Calculated properties

formula & functional & γ$_{int}$ [J m⁻²] \\
\hline
Hf2Ga on Ge(111) & r²SCAN & 0.15 \\
CaBi2 on Ge(110) & r²SCAN & 0.25 \\